Compound  Symmetry  Functional  Change in cohesive energy on going from DFT to diffusion QMC [eV per atom]
LiAsTeO₆  P3̄1c, trigonal  diffusion Monte Carlo on cohesion (with LDA's fixed nodes, against r2SCAN)  -0.12